DFT results

According to r2SCAN meta-GGA, Co2PdAl4 in Imm2 has a ΔH_f of -0.30 eV atom⁻¹. According to vdW-DF-cx, Sn₂HgSeTe₂ in Imm2, no. 44 has a ΔH_f of -0.31 eV atom⁻¹. At the r2SCAN meta-GGA level, diplatinum silicide in Fm3̄m, no. 225 shows a ΔH_f of -0.75 eV atom⁻¹. Experimentally, Pt2Si (I4/mmm) has a formation enthalpy of -213 kJ/mol (298 K). At the DFT (PBEsol) level, Ba₂MnSe₄ in Fmmm, no. 69 (remark: not the ground state) shows a ΔH_f of -1.29 eV atom⁻¹. According to DFT (PBEsol), Ni₂Pd₂Au₃In₂ in P1, no. 1 (P1 order) has a ΔH_f of -0.21 eV atom⁻¹. At the DFT (PBEsol) level, Mg₂CdGeO₄ in Cm, no. 8 shows a ΔH_f of -1.67 eV atom⁻¹. According to DFT (PBEsol), Ga2AlP3 in F222 has a ΔH_f of -0.06 eV atom⁻¹. At the DFT (PBEsol) level, Zr₃PdSi₃ in C2/m, no. 12 shows a ΔH_f of -1.02 eV atom⁻¹.